Calculated properties

With LDA, we obtain for a (001) slab of NiO2Sr in Cmcm, No. 63 (t_film = 5.6 Å) a workfunction of 3.19 eV.
Calculations on a (010) slab of BiSbSeTe2 in Cm, No. 8 (t_film = 6.4 Å) with PBE yield a workfunction of 4.51 eV.
With vdW-DF2, we obtain for the (100) surface of WP2 in C2/m (3.7 Å film) a workfunction of 4.67 eV.
Calculations on the (110) surface of CoCu2 in Fm-3m (3.9 Å film) with PBEsol yield a workfunction of 3.85 eV.